Simulation summary

According to r2SCAN + Landauer transport, the bcc Mo(110) / 29 O atoms per nm² / hcp Ru(0001) junction (listed from the bottom up, matched at 14:15 surface cells, strained by up to 1.4%, each crystal's close-packed rows turned from the last one's by 11°) (remark: this method missed its lab check on sharp joins of pure metals; an idealized interface; a lower structure may exist) has a specific resistance of one spin channel alone (spin up) of 34.6 fΩ m² and a specific resistance of one spin channel alone (spin down) of 32.3 fΩ m². At the rev-vdW-DF2 level, a 3-atom Cu cluster on bare InP(110) (lowest form found, unreacted with the surface) (remark: the same calculation in r2SCAN+rVV10 missed its lab check; may include a change of the surface itself; an atom lies within the surface; rests on an intact structure that is metastable against reacting with the surface; a cluster reacted with the surface in this method; the flat form isn't level) shows an energy per atom relative to the bulk metal of 0.83 eV and a binding energy per atom against free atoms (positive if bound) of 2.77 eV. According to ωB97M-V//r2SCAN+rVV10, a full inhibitor layer of (dimethylamino)trimethylsilane (bound by SiMe3(NMe2) + H* → SiC3H9* + C2H7N) on hydroxylated (0001) face of hexagonal wurtzite ZnO with OH in bridging positions at 5.6 groups per nm² (in-plane cell area 1.44 nm², areal density of 2.8 molecules/nm²) (remark: r2SCAN+rVV10 missed its lab check on layers' densities and losses; this layer may not form) has a mean reaction energy per molecule of -1.16 eV and a reaction energy of putting back the most weakly held molecule of -1.29 eV. At the PBEsol ΔSCF on r2SCAN+rVV10 geometries level, a surface Al atom (bonded to 2 F and 2 O, and to O of the adsorbate; 1.2 Å below the adsorbate-free surface's top heavy atom) beside adsorbed atomic O on F-terminated amorphous Al2O3 (7.2 F nm⁻²) (coverage 0.90 × 10¹⁴ cm⁻²) (remark: its lab check passed, but had no case like this; one small patch, and a learned potential made the glass; the surface is metastable, as it has a lower form; a bond of the surface opens) shows a core-level Al 2p3/2 binding-energy shift (relative to the substrate's own line) of -0.63 eV. According to PBEsol ΔSCF on r2SCAN+rVV10 geometries, a surface Al atom (bonded to 6 Ni and 3 Al, and to Cl of the adsorbate; 0.1 Å above the adsorbate-free surface's top heavy atom) beside intact adsorbed MoOCl4 on clean (110)-oriented NiAl surface (coverage 1.08 × 10¹⁴ cm⁻²) (remark: its lab check passed, but had no case like this; may be in another magnetic state; its calibration, in a metal, may not carry over; at best metastable, as a reacted form is lower) has a core-level Al 2p3/2 binding energy (from the Fermi level, calibrated to one measured line) of 72.85 eV. According to LAK + Boltzmann transport with a constant mean free path, h-HfRuP (r2SCAN lattice parameters and atomic positions) (remark: the same calculation in r2SCAN missed its lab check; a component's sign depends on the scattering that is assumed; so anisotropic that a polycrystal's value can lie far from the mean) has an ordinary weak-field Hall coefficient at 295 K (negative if electron-like) (field along a) of 0.310 ×10⁻¹⁰ m³/C, an ordinary weak-field Hall coefficient at 295 K (negative if electron-like) (field along c) of 19.6 ×10⁻¹⁰ m³/C and an ordinary weak-field Hall coefficient at 295 K (negative if electron-like) (averaged over directions) of 6.74 ×10⁻¹⁰ m³/C. According to LAK on r2SCAN geometries, an In atom (bonded to 6 O; 3.49 Å from the defect) at an O vacancy (charge +2; the missing O was bonded to 2 Ga and 1 Zn; nearest metals Ga at 1.7 Å, Zn at 1.9 Å, Ga at 1.9 Å, Zn at 3.3 Å and In at 3.3 Å) in a-InGaZnO (In:Ga:Zn = 1:1:2) (remark: such values missed their lab check, which had only other elements; a learned potential made the glass; the structure isn't a minimum in HSE06; includes a lasting rearrangement of the glass) has a quadrupole coupling C_Q of ¹¹⁵In of 132 MHz. At the B2GP-PLYP-D3(BJ)//ωB97X-D3(BJ) level, gaseous Ti(SH)3 (name: tris(sulfanyl)titanium) (remark: not checked against measurements) shows a vertical ionization energy of 7.75 eV, an adiabatic ionization energy of 7.43 eV, a vertical electron affinity of 1.26 eV, an adiabatic electron affinity of 1.73 eV and an anion vertical detachment energy of 2.06 eV. According to r2SCAN+rVV10, single Sb atom on freestanding 1T-HfS2 monolayer with one S vacancy in the top S layer (remark: not checked against measurements; may not be converged) has a barrier to pass through the sheet from where it lands (from above) of 4.75 eV and a barrier to pass through the sheet from where it lands (from below) of 1.94 eV. According to hybrid DFT (HSE06), oxygen vacancy (V_O) close to the interface between amorphous Al2O3 and amorphous In3GaZn2O8 (2.1 Å from interface 2 in a-Al2O3, coordinated by 2 Al) (remark: one site in one model; one charge is only metastable; not converged with the cell's size; a lower structure may be missing; this method missed its lab check) has a transition level above valence band of amorphous In3GaZn2O8 (+2/+1) of 3.90 eV, a transition level below conduction band of amorphous In3GaZn2O8 (+2/+1) of -1.64 eV, a transition level above valence band of amorphous Al2O3 (+2/+1) of 4.31 eV, a transition level below conduction band of amorphous Al2O3 (+2/+1) of 1.13 eV, a transition level above valence band of amorphous In3GaZn2O8 (+2/0) of 3.16 eV and a transition level below conduction band of amorphous In3GaZn2O8 (+2/0) of -0.90 eV. At the LAK ΔSCF on r2SCAN geometries level, an O atom (bonded to 4 Hf at 2.12 to 2.40 Å; 2.2 Å from the defect's centre; 4.0 Å into the monoclinic HfO2(010) from the electrode's outer plane) at an O vacancy (1.9 Å into the monoclinic HfO2(010) from the electrode's outer plane) in a stack of m-HfO2(010) between two Mo(110) contacts (5.6 extra O/nm²) (remark: atoms' shifts narrowly missed their lab check; one small model of the interface; the shift's zero is unsure by a few tenths of an eV) shows a core-level O 1s binding-energy shift (relative to the mean line 3 to 5.5 Å from the metal in the monoclinic HfO2(010) without the defect) of 0.22 eV. At the hybrid DFT (HSE06) level, As on Si's site next to interstitial H in α-quartz SiO2 (P3221) (charge +1, spin 1/2, about C1 symmetry, nucleus: H with 1 O at 0.99 Å, part of the defect, 2.73 Å from the atom with the most spin) (remark: this charge is never the stable one) shows a principal ¹H hyperfine value (smallest in size) of 3.65 MHz, a principal ¹H hyperfine value (middle in size) of -8.16 MHz and a principal ¹H hyperfine value (largest in size) of 27.1 MHz.